Simulation summary

We ran HSEsol on trigonal HgCdSSe in P3m1 and found that its calculated widest gap near the Fermi level is 0.769 eV and its calculated gap between filled and empty levels is 0.769 eV.